At the DFT (PBEsol) level, V_As⁰ (next to 4 Al) in ordered Ga0.25Al0.75As0.5P0.5 (Pm) (32-atom cell, from the pure elements) shows a defect formation energy of 3.81 eV.
At the r2SCAN+D3(BJ) level, V_Ga⁰ in GaAuSe2 (P42/m) (32-atom cell, from the pure elements) shows a defect formation energy of 3.62 eV.
According to vdW-DF, a neutral Au-on-Ag antisite in CsAgAu2Se2 (C2/m) (36-atom cell, from the pure elements) (remark: doubtful: it includes the strain energy of another functional's geometry) has a defect formation energy of 0.29 eV.
At the PET-OMAD-S (machine-learned potential) level, H_i⁰ in Al5Ag (P4/mmm) (24-atom cell, Al-rich) shows a defect formation energy of 0.69 eV.
At the HSE06 hybrid DFT level, a neutral Rh vacancy in LaZnRhGe2 (I-4m2) (25-atom cell, from the pure elements) (remark: doubtful: it includes the strain energy of another functional's geometry) shows a defect formation energy of 1.62 eV.
At the r2SCAN+SOC level, C_i⁰ in PtRu2Ta (P4/mmm) (32-atom cell, from the pure elements) (remark: doubtful: it includes the strain energy of another functional's geometry) shows a defect formation energy of 0.15 eV.
According to N12, a neutral Ag vacancy (4-fold site) in Ba2Ag3In4Ga (P-4m2) (30-atom cell, from the pure elements) (remark: doubtful: it includes the strain energy of another functional's geometry) has a defect formation energy of 0.52 eV.
At the r2SCAN meta-GGA level, V_Pd⁰ in Ga5PdLa (P4/mmm) (28-atom cell, from the pure elements) shows a defect formation energy of 2.58 eV.
At the r2SCAN meta-GGA level, Hf_Pd⁰ in Pd4ZrHf2Si4 (C2/m) (33-atom cell, from the pure elements) shows a defect formation energy of 2.23 eV.
According to PET-OMat-S (machine-learned potential), Ga_Mg⁰ in ordered Mg0.5Zn0.5Ga2O4 (R3m) (56-atom cell, from the pure elements) has a defect formation energy of 2.24 eV.
According to r2SCAN meta-GGA, a neutral Cu-on-Sn antisite in Ni2CuSn (P4/mmm) (32-atom cell, from the pure elements) has a defect formation energy of 0.48 eV.
According to r2SCAN meta-GGA, V_Ca⁰ in ordered CaPt2Ga1.5Al0.5 (P-4m2) (30-atom cell, from the pure elements) has a defect formation energy of 3.34 eV.
At the SevenNet-l3i5 (machine-learned potential) level, S_Ag⁰ in CuAgPS4 (I-4) (35-atom cell, from the pure elements) (remark: doubtful: it relaxed to a cell whose proportions differ from the given one's by over 8%) shows a defect formation energy of 0.96 eV.
According to LAK, V_Sc⁰ in AlSc2YN4 (C2/m) (32-atom cell, from the pure elements) (remark: doubtful: it includes the strain energy of another functional's geometry) has a defect formation energy of 8.75 eV.
At the PET-OMAD-S (machine-learned potential) level, a neutral Y vacancy (next to 1 Cu and 6 Pd) in Y4Pd3Cu (Pmm2) (32-atom cell, from the pure elements) shows a defect formation energy of 2.92 eV.
At the HSE06 hybrid DFT level, V_Ga⁰ in ordered In0.25Ga0.25Al0.5N (Amm2) (32-atom cell, from the pure elements) (remark: doubtful: it includes the strain energy of another functional's geometry) shows a defect formation energy of 7.31 eV.
According to r2SCAN+D3(BJ), V_Al⁰ (site 3 of 5) in Al5ScN6 (P3m1) (48-atom cell, from the pure elements) has a defect formation energy of 9.34 eV.
According to MACE-MPA-0 (machine-learned potential), Co_i⁰ in Co2YLa (Amm2) (28-atom cell, from the pure elements) has a defect formation energy of 0.89 eV.
At the HSE06 hybrid DFT level, a neutral Zr vacancy (7-fold site) in Zr5Si4 (P63/mcm) (36-atom cell, Si-rich) (remark: doubtful: it includes the strain energy of another functional's geometry) shows a defect formation energy of 2.62 eV.
According to HSE06 hybrid DFT, a neutral Ti vacancy (site 1 of 4) in Ti5Mo3C2N2 (C2) (36-atom cell, from the pure elements) (remark: doubtful: it includes the strain energy of another functional's geometry) has a defect formation energy of 3.35 eV.
According to r2SCAN meta-GGA, V_Sr⁰ in GaTiSr2O6 (Fm-3m) (30-atom cell, from the pure elements) has a defect formation energy of 10.30 eV.
According to DFT (PBEsol), V_Si⁰ (site 2 of 15) in ordered Sn0.0625Si0.9375 (P3m1) (64-atom cell, Sn-rich) has a defect formation energy of 0.61 eV.
According to r2SCAN meta-GGA, In_Zr⁰ in In4ZrSc5 (P4/mmm) (40-atom cell, from the pure elements) has a defect formation energy of -0.74 eV.
At the vdW-DF2 level, V_S⁰ (site 4 of 4) in PtHf2S4Se2 (P3m1) (36-atom cell, from the pure elements) (remark: doubtful: it includes the strain energy of another functional's geometry) shows a defect formation energy of 4.27 eV.
According to DFT (PBEsol), Si_Ge⁰ (site 1 of 2) in ZrGe2Si3N8 (Cc) (28-atom cell, from the pure elements) has a defect formation energy of -2.15 eV.
At the r2SCAN meta-GGA level, H_i⁰ in SnAl5Ca2Sr3 (P-6m2) (33-atom cell, from the pure elements) shows a defect formation energy of -0.36 eV.
At the revTPSS level, Li_i⁰ in Mg2Ge3O8 (P63mc) (26-atom cell, from the pure elements) (remark: doubtful: it includes the strain energy of another functional's geometry) shows a defect formation energy of -0.38 eV.
At the SevenNet-0 (machine-learned potential) level, V_Rh⁰ in GaNiRhMn (F-43m) (32-atom cell, from the pure elements) shows a defect formation energy of 1.23 eV.
According to r2SCAN meta-GGA, V_Sn⁰ (site 3 of 3) in Sn3Pb4Se2Te5 (Cm) (42-atom cell, from the pure elements) (remark: doubtful: it includes the strain energy of another functional's geometry) has a defect formation energy of 0.65 eV.
At the MS-B86bl level, C_i⁰ in Cr5B2Ge (I4/mcm) (32-atom cell, from the pure elements) (remark: doubtful: it includes the strain energy of another functional's geometry) shows a defect formation energy of 1.96 eV.
At the r2SCAN meta-GGA level, V_As⁰ (site 3 of 5) in Al5GaPAs5 (Pmm2) (24-atom cell, from the pure elements) shows a defect formation energy of 4.30 eV.
According to r2SCAN+D3(BJ), V_Al⁰ in AlAg4Sc5 (P4/mmm) (40-atom cell, from the pure elements) (remark: doubtful: it includes the strain energy of another functional's geometry) has a defect formation energy of 1.97 eV.